monoclinic ZrO2 (space group P21/c), Si on Zr's site next to Sr on Zr's site, charge -2 | DFT (r2SCAN) (remark: such values missed their lab check, which had only other elements) | initial-state Zr 3d binding-energy shift from the perfect crystal (one atom 2.5 Å from the defect's centre): -0.26 eV | initial-state Zr 3d binding-energy shift from the perfect crystal (one atom 3.6 Å from the defect's centre): -0.64 eV | initial-state Zr 3d binding-energy shift from the perfect crystal (one atom 4.6 Å from the defect's centre): -0.64 eV | initial-state Zr 3d binding-energy shift from the perfect crystal (one atom 4.7 Å from the defect's centre): -0.16 eV
iridium (Ir) (space group Fm$\bar{3}$m, #225), substitutional-interstitial Mn-C pair (Mn on the Ir site), 108-site supercell, 2.05 Å apart, sharing 4 host neighbours, C beside 5 Ir | DFT (r2SCAN) (remark: not checked against measurements; the functionals find different magnetic states) | binding energy (positive if they attract): 0.311 eV
gold interstitial in amorphous Si$_3$N$_4$, charge +3, Fermi level at mid-gap, mean over cells' lowest sites | r2SCAN+rVV10 on r2SCAN geometries (remark: not checked against measurements; a learned potential made the glass; charge or spin leaves the guest in some cells; the guest binds to a flaw of the glass in some cells) | solution energy (against bulk Au): 6.44 eV | solution energy (against a free Au atom): 2.62 eV
MgSe$_8$Zn$_7$ (space group F$\bar{4}$3m, #216), substitutional nickel impurity at the magnesium site, an ordered alloy | r2SCAN with HSE06 band edges (remark: such peaks were too low in GaN; this method missed its lab check on levels) | emission peak if radiative (hole capture at charge -1): 1.78 eV
amorphous multicomponent oxide with In, Ga and Zn cations in a mole ratio of 1:4:1, O atom (bonded to 3 Ga at 1.88 to 1.94 Å), defect-free, quenched sample 6 | DFT (r2SCAN) (remark: such values missed their lab check; a learned potential made the glass) | quadrupole coupling C_Q of ¹⁷O: 4.70 MHz | field-gradient asymmetry η: 0.23
gas-phase protolysis Co(tmeda)Cl2 + H2O2 → Co(tmeda)(OOH)Cl + HCl, tmeda: tetramethylethylenediamine | ωB97X-D3(BJ) | reaction entropy at 298 K and 1 bar: -12.2 J/(mol K) | zero-point contribution to the reaction enthalpy: -11.8 kJ/mol
polar orthorhombic (Pca21) HfO2 with La on 6.25% of the cation sites and compensating vacancies on 1.56% of the O sites, with the dopants filling adjacent cation planes in turn, normal to the polar phase's c axis, stress-free, Hf30La2O63 cell | r2SCAN+rVV10 | mean static permittivity (at fixed strain): 22.0 | static permittivity along the long axis a (at fixed strain): 19.7 | static permittivity along b (at fixed strain): 23.1 | static permittivity along the polar axis c (at fixed strain): 23.3
hydroxylated α-Al$_2$O$_3$ (0001) facet with bridge-bonded OH at a surface concentration of 15.3/nm², C atom (in C4H12N2Sb; bonded to 3 H and N; one of 4 alike) of the adsorbed product of the step O-H* + Sb(NMe2)3 → O-Sb(NMe2)2* + HNMe2, coverage 0.73 per nm² | PBEsol ΔSCF on r2SCAN+rVV10 geometries (remark: its lab check passed, but had no case like this; the product may have lower forms; less sure, as electrons probably drifted into a level that the hole pulls down) | core-level C 1s binding energy (from the vacuum level of the adsorbate-free surface, calibrated to one measured line): 290.12 eV
wurtzite aluminum nitride, substitutional molybdenum impurity at the aluminum site, net spin 1 μB at charge +2 and 2 μB at charge +1 | HISS + one-dimensional multiphonon theory with HSE06 coupling (remark: from an extrapolated curve; other routes probably dominate; such values missed their lab check badly, and real capture can be far faster) | direct multiphonon capture cross-section at 300 K (hole capture at charge +1): 2e-23 cm²
interstitial H atom close to the interface of amorphous SiO$_2$ with single-layer MoS$_2$, 5.1 Å into the amorphous SiO2 from interface 2, bonded to 1 O at charge +1, bonded to 1 Si at charge -1 | HISS (remark: one site in one model; its depth differs with its charge; the same calculation in HSE06 missed its lab check) | transition level above valence band of monolayer MoS2 (+1/-1): 2.08 eV
the gas-phase oxidative addition Ru(dmbd)(CO)2 + HF → RuH(dmbd)F(CO)2, dmbd: 2,3-dimethylbutadiene | PW6B95-D3(BJ)//ωB97X-D3(BJ) (remark: the same calculation in ωB97M-V missed its lab check on transition metals' reaction enthalpies) | reaction enthalpy at 298 K: -31.0 kJ/mol
wurtzite beryllium oxide (space group P6$_3$mc, #186), lithium-hydrogen pair ($\mathrm{Li_{Be}}$–$\mathrm{H_{i}}$), charge 0, atom: O with 1 H at 0.97 Å and 3 Be at 1.69 Å, 1.0 Å from the defect | HSE06 ΔSCF on r2SCAN geometries (remark: such values missed their lab check) | core-level O 1s binding-energy shift (relative to the perfect crystal): 1.99 eV
OH-terminated m-HfO$_2$($\bar{1}$11) (terminal OH: 2.3 nm⁻², bridging OH: 2.3 nm⁻²), Si atom (bonded to O and 3 C) of intact adsorbed SiMe3(OH), coverage 0.76 per nm² | r2SCAN ΔSCF on r2SCAN+rVV10 geometries (remark: its lab check passed, but had no case like this) | core-level Si 2p3/2 binding energy (from the vacuum level of the adsorbate-free surface, calibrated to one measured line): 106.20 eV
amorphous In-Zn-O with In:Zn = 5:1, O atom (bonded to 3 In and 1 Zn; to 4 In without the defect; 3.19 Å from the defect) at an O vacancy holding two H (charge 0; as two H on metals; the missing O was bonded to 3 In; nearest metals In at 1.8 Å, In at 2.3 Å, In at 2.4 Å, In at 3.1 Å and In at 3.3 Å) | DFT (r2SCAN) (remark: such values missed their lab check; a learned potential made the glass) | quadrupole coupling C_Q of ¹⁷O: 1.90 MHz | field-gradient asymmetry η: 0.55
Ge3≡Ge• dangling bond near the Al$_2$O$_3$/Ge(001) interface, 0.6 Å into the Ge from interface 2, the lower (001) face of Ge against Al2O3, total charge 0, reaction: Ge• + H2 → Ge-H + H | HISS (remark: one path at one site in one model; an end point may not be fully relaxed; not checked against measurements) | reaction energy from separated reactants to separated products: 1.43 eV
GaN(0001), with OH on three in four of the top Ga atoms and H2O on the rest, etch step *Ga + *OH + HF(g) + HF(g) → *Ga-F + HF(g) + H2O(g) (HF turning OH into H2O, with a second HF as the proton's relay), 1.05 nm² cell | r2SCAN+rVV10 (remark: not checked against measurements; the polar slab has an unscreened field; the surface is metastable, as it has a lower form) | reaction energy (from the separated reactants to the separated products): -0.29 eV | reaction energy (from the separated reactants to the separated products, at the best site found): -0.35 eV | reaction energy (from the separated reactants to the adsorbed products, before desorption): -1.39 eV | desorption energy of both gaseous products: 1.09 eV